Calculated properties

According to r2SCAN, Ag2 Nb1 O6 Ru1 (C2) has a magnetic moment per atom of 0.00 μB/atom.
According to r2SCAN, Ga1 Nb2 Rh2 Sb1 (I-42d) has a magnetic moment per atom of 0.00 μB/atom.
At the r2SCAN level, As2 N3 U3 (P3m1) (remark: the magnetic order is undecided) shows a magnetic moment per atom of 0.00 μB/atom.
At the r2SCAN level, Au1 F6 Pt1 (P-1) shows a magnetic moment per atom of 0.00 μB/atom.
According to PBE, K2 Pt1 S2 (Immm) has a magnetic moment per atom of 0.00 μB/atom.
According to r2SCAN+rVV10, Ge4SbAsTe4 (R-3m) has a magnetic moment per atom of 0.00 μB/atom.
According to r2SCAN, Co2 Zr1 (R-3m) has a magnetic moment per atom of 0.74 μB/atom.
According to r2SCAN+U, F1 Fe1 O2 Pb1 (P4mm) has a magnetic moment per atom of 0.00 μB/atom.
According to PBE, Tl2PtI6 (P21/c) has a magnetic moment per atom of 0.00 μB/atom.
At the r2SCAN+U level, LiMnPO4 (lithium manganese(II) phosphate) (Pnma) shows a magnetic moment per atom of 0.00 μB/atom.
According to r2SCAN+U+rVV10, As1 Ca2 Cl5 Mn2 (R-3m) has a magnetic moment per atom of 0.00 μB/atom.
According to r2SCAN, K1 P2 S7 V1 (C2) has a magnetic moment per atom of 0.00 μB/atom.
At the PBE level, B2 Gd1 Os2 (Fddd) shows a magnetic moment per atom of 1.39 μB/atom.
At the r2SCAN+rVV10 level, Rb1 Se2 Y1 (P6_3/mmc) shows a magnetic moment per atom of 0.00 μB/atom.
According to vdW-DF3-opt2, β-copper(II) diphosphate (C2/m) has a magnetic moment per atom of 0.00 μB/atom.
According to PBE, B4 Os2 Re2 Y1 (P-4) has a magnetic moment per atom of 0.00 μB/atom.
According to r2SCAN, Al2VO4(PO4) (P21212) has a magnetic moment per atom of 0.00 μB/atom.
At the HSE06+D3 level, He1 Hg3 (P6_3/mmc) shows a magnetic moment per atom of 0.00 μB/atom.
At the r2SCAN+U level, CoMn(TeO3)2 (Pmc21) shows a magnetic moment per atom of 0.30 μB/atom.
At the PBE level, B1 Cu2 Pt6 (Fm-3m) shows a magnetic moment per atom of 0.00 μB/atom.
According to r2SCAN, Lu2B3 (R-3m) has a magnetic moment per atom of 0.00 μB/atom.
According to r2SCAN, Ag1 Ba1 P2 Zn1 (I-4m2) has a magnetic moment per atom of 0.00 μB/atom.
According to r2SCAN+rVV10, BaCaSb (I4/mmm) has a magnetic moment per atom of 0.00 μB/atom.
At the r2SCAN+rVV10 level, Pd2 Sb1 Sr2 (C2/c) shows a magnetic moment per atom of 0.00 μB/atom.